Simulation summary

| Compound | Space group | Functional | Largest component of the Pockels tensor [pm/V] | Maximum n³r [pm/V] | Largest n³r divided by the dielectric constant along the field [pm/V] |
|---|---|---|---|---|---|
| Al4CON2 | I-42m | r2SCAN | 0.74 | 7.38 | 0.80 |
| Be2SeS | P-4m2 | r2SCAN | 0.30 | 3.61 | 0.49 |